Calculated properties

BAsO₃ in R3
functional: r2SCAN+rVV10
density ρ: 3.33 g cm⁻³
energy above the convex hull of competing phases: 83 meV atom⁻¹
energy of cohesion: 5.44 eV atom⁻¹

ZnGaSe₂ in P3̄m1
functional: r2SCAN+rVV10
density ρ: 5.44 g cm⁻³
energy above the convex hull of competing phases: 203 meV atom⁻¹
energy of cohesion: 3.08 eV atom⁻¹

MgInAlO₄ in Pnma
functional: DFT-r2SCAN
density ρ: 4.73 g cm⁻³
energy of cohesion: 5.34 eV atom⁻¹

MgB₄O₇ in P6₁22
functional: r2SCAN+rVV10
density ρ: 3.27 g cm⁻³
energy above the convex hull of competing phases: 12 meV atom⁻¹
energy of cohesion: 6.63 eV atom⁻¹

V4MnNiIrSn in P4/mmm, no spin
functional: DFT-r2SCAN
density ρ: 9.49 g cm⁻³
energy of cohesion: 4.72 eV atom⁻¹
total DOS at the Fermi energy: 1.237 per eV per atom

HfNbSi2 in Pmma
functional: DFT-r2SCAN
density ρ: 8.45 g cm⁻³
energy above the convex hull of competing phases: 80 meV atom⁻¹
energy of cohesion: 6.25 eV atom⁻¹
total DOS at the Fermi energy: 0.49 per eV per atom

CsHgF₂ in I4̄m2
functional: DFT-r2SCAN
density ρ: 5.70 g cm⁻³
energy of cohesion: 2.76 eV atom⁻¹

Bi₃NbO₅ in Pc
functional: r2SCAN+rVV10
density ρ: 8.68 g cm⁻³
energy above the convex hull of competing phases: 158 meV atom⁻¹
energy of cohesion: 4.85 eV atom⁻¹
total DOS at the Fermi energy: 0.11 per eV per atom

Ba₅Sc₂Ru₂O₁₃ in Cmcm
functional: DFT-r2SCAN
density ρ: 6.29 g cm⁻³
energy above the convex hull of competing phases: -15 meV atom⁻¹
energy of cohesion: 5.86 eV atom⁻¹

Ga₂AlSbSe₃ in Cm
functional: r2SCAN+rVV10
density ρ: 4.88 g cm⁻³
energy above the convex hull of competing phases: 96 meV atom⁻¹
energy of cohesion: 3.54 eV atom⁻¹

Y2ZrGeSe6 in C2/m
functional: r2SCAN+rVV10
density ρ: 5.01 g cm⁻³
energy above the convex hull of competing phases: 74 meV atom⁻¹
energy of cohesion: 5.04 eV atom⁻¹

ScTiSi in I4/mmm
functional: DFT-r2SCAN
density ρ: 3.66 g cm⁻³
energy above the convex hull of competing phases: 22 meV atom⁻¹
energy of cohesion: 5.18 eV atom⁻¹
total DOS at the Fermi energy: 0.59 per eV per atom

AgGaTeS in Cc
functional: r2SCAN+rVV10
density ρ: 5.53 g cm⁻³
energy above the convex hull of competing phases: 27 meV atom⁻¹
energy of cohesion: 3.38 eV atom⁻¹

δ-TaN in Fm-3m
functional: DFT-r2SCAN
density ρ: 15.24 g cm⁻³
energy of cohesion: 7.33 eV atom⁻¹
total DOS at the Fermi energy: 0.365 per eV per atom
measured: density 15.6 g/cm³ (δ, fcc); TaN (hexagonal, P-62m): cohesive energy 7.8 eV per atom (atomization enthalpy at 298 K, thermochemical cycle)

NiTi₂NbN₅ in P1̄
functional: DFT-r2SCAN
density ρ: 5.46 g cm⁻³
energy above the convex hull of competing phases: 122 meV atom⁻¹
energy of cohesion: 6.02 eV atom⁻¹

Ta2SiO7 in C2
functional: r2SCAN+rVV10
density ρ: 6.96 g cm⁻³
energy above the convex hull of competing phases: 36 meV atom⁻¹
energy of cohesion: 7.22 eV atom⁻¹